Simulation summary

Formula	Case	Theory	Remark	Result
amorphous InGaZnO4 of low density (4.75 g/cm³)	O atom (bonded to 2 In and 2 Zn; 3.22 Å from the defect) at an O vacancy holding two H (charge 0; as two H on metals; the missing O was bonded to 2 In, 1 Ga and 1 Zn; nearest metals Zn at 2.0 Å, Ga at 2.4 Å, In at 2.5 Å, In at 2.5 Å and Ga at 3.3 Å)	HSE06 on r2SCAN geometries	such values missed their lab check; a learned potential made the glass	quadrupole coupling C_Q of ¹⁷O 2.60 MHz
amorphous In2O3	O atom (bonded to 4 In; 3.28 Å from the defect) at an O vacancy (charge 0; the missing O was bonded to 4 In; nearest metals In at 1.6 Å, In at 1.8 Å, In at 2.2 Å, In at 2.5 Å and In at 3.6 Å)	LAK on r2SCAN geometries	such values missed their lab check; a learned potential made the glass	quadrupole coupling C_Q of ¹⁷O 3.35 MHz
amorphous indium gallium zinc oxide with an atomic ratio of In:Ga:Zn = 2:1:1	O atom (of a hydroxyl; neighbours In at 2.24 Å (which has 6 O), In at 2.39 Å (5 O), In at 2.44 Å (6 O); H at 0.993 Å; 0.99 Å from the defect) at interstitial H (charge -1; as a hydroxyl; nearest metals In at 2.5 Å, In at 2.7 Å, Zn at 2.8 Å, Zn at 2.8 Å and In at 2.9 Å)	HSE06 on r2SCAN geometries	such values missed their lab check; a learned potential made the glass; the structure isn't a minimum in HSE06; metals trap two of the electrons, and in HSE06 such forms are almost never as stable as charge +1; includes a lasting rearrangement of the glass; the sign means little, as η is near 1	quadrupole coupling C_Q of ¹⁷O -5.12 MHz; field-gradient asymmetry η 0.98
amorphous Ga2O3	O atom (bonded to 3 Ga at 1.80 to 2.01 Å), defect-free, quenched sample 3	HSE06 on r2SCAN geometries	such values missed their lab check; a learned potential made the glass	quadrupole coupling C_Q of ¹⁷O 6.05 MHz
amorphous indium gallium zinc oxide with an atomic ratio of In:Ga:Zn = 2:2:1	O atom (bonded to 1 In and 2 Ga; 3.22 Å from the defect) at interstitial H (charge +1; as a hydroxyl; nearest metals Ga at 2.3 Å, Zn at 2.5 Å, Zn at 2.9 Å, In at 3.0 Å and In at 3.1 Å)	LAK on r2SCAN geometries	such values missed their lab check; a learned potential made the glass	quadrupole coupling C_Q of ¹⁷O -3.86 MHz
amorphous In-Zn oxide (In:Zn = 1:3)	O atom (bonded to 4 Zn; 3.87 Å from the defect) at interstitial H (charge +1; as a hydroxyl; nearest metals Zn at 2.5 Å, Zn at 2.5 Å, Zn at 2.5 Å, Zn at 2.6 Å and Zn at 2.7 Å)	HSE06 on r2SCAN geometries	such values missed their lab check; a learned potential made the glass	quadrupole coupling C_Q of ¹⁷O 4.20 MHz
amorphous In-Ga-Zn oxide (In:Ga:Zn = 1:1:4)	O atom (bonded to 1 In and 3 Zn at 1.95 to 2.12 Å), defect-free, quenched sample 3	r2SCAN	such values missed their lab check; a learned potential made the glass	quadrupole coupling C_Q of ¹⁷O 1.48 MHz; field-gradient asymmetry η 0.27
amorphous indium gallium zinc oxide with an atomic ratio of In:Ga:Zn = 1:3:2	O atom (neighbours Ga at 1.86 Å (which has 4 O), Ga at 1.88 Å (4 O), Ga at 1.88 Å (4 O); 2.98 Å from the defect) at an O vacancy holding one H (charge +1; as H on metal; the missing O was bonded to 1 In, 1 Ga and 1 Zn; nearest metals Zn at 1.8 Å, In at 2.2 Å, Ga at 2.7 Å, Zn at 3.3 Å and Zn at 3.7 Å)	HSE06 on r2SCAN geometries	such values missed their lab check; a learned potential made the glass	quadrupole coupling C_Q of ¹⁷O 5.77 MHz; field-gradient asymmetry η 0.22